Within DFT-LDA, CsTlTe (P3m1, no. 156) is found to have an electron effective mass of 0.77 m_e. Within PET-OMat-S (machine-learned potential), Sr2AsCl (R-3m) is found to have a min. optical phonon freq. at Γ (imag. as negative) of 68.24 cm-1. Al2PSb (I-42d) was studied in PET-MAD-S 1.6 (machine-learned potential), where its formation energy from the elements equals -0.45 eV per atom. Within WC, K<sub>2</sub>CdCl<sub>2</sub>Br<sub>2</sub> (I4/mmm, no. 139) is found to have a min. optical phonon freq. at Γ (imag. as negative) of 27.05 cm-1. Within r²SCAN+D3(BJ), K<sub>2</sub>SrTa<sub>2</sub>O<sub>7</sub> (I4/mmm, no. 139) (remark: without LO-TO splitting) is found to have a highest optical phonon frequency at Γ of 816 cm-1. Within HSE06 hybrid DFT, γ-Ge3N4 (Fd-3m) (at 2.5 GPa) is found to have a computed direct band gap of 3.534 eV. Within DFT (PBEsol), CaTlO<sub>6</sub>I (P312, no. 149) is found to have a formation energy from the elements of -1.18 eV per atom. Within PET-MAD-S 1.6+D3(BJ) (machine-learned potential), Mg<sub>3</sub>ZnO<sub>4</sub> (R-3m, no. 166) ([1-100] axis strained uniaxially by +0.8%) is found to have a strain energy E<sub>s</sub> of 0.614 meV atom⁻¹ and a uniaxial stress (tension positive) of 2.497 GPa. Within SevenNet-0 (machine-learned potential), Zn<sub>4</sub>OTeS<sub>2</sub> (P-42m, no. 111) is found to have a G<sub>Hill</sub> of 20.36 GPa, a Hill-averaged Young's modulus of 55.20 GPa, an ω<sub>max</sub>(Γ) of the simulation cell of 274.0 cm-1, a Zn<sub>4</sub>OS<sub>3</sub>–Zn<sub>4</sub>OTe<sub>3</sub> mixing energy (P-43m endmembers as reference) of 50.02 meV atom⁻¹, a Voigt-Reuss-Hill Poisson ratio ν<sub>VRH</sub> of 0.356 and a longitudinal sound speed in the polycrystalline material of 4.339 km/s. Mg<sub>2</sub>HgZn<sub>2</sub>Te<sub>5</sub> (R3m, no. 160) (at p = 0.5 GPa) was studied in HSE06 hybrid DFT, where its computed direct band gap equals 1.469 eV. Within HSE06 hybrid DFT, PbSiC (P-3m1, no. 164) is found to have a computed energy band gap of 0.00 eV. Within HSE06 hybrid DFT, AuCuSb (F-43m) is found to have a formation energy from the elements of -0.01 eV per atom.